formula  symmetry  system  expt.  method  calculated minimum direct band gap [eV]
β-BeO  -  -2% biaxial strain in the (110) plane  unstrained BeO (P63mc): band gap = 10.6 eV  HSE06 hybrid DFT  9.331
Mg₂GeO₄  Imma  at 12 GPa  Mg2GeO4 (spinel, Fd-3m): optical gap = 5.1 eV (film, spectroscopic ellipsometry)  SCAN0  6.298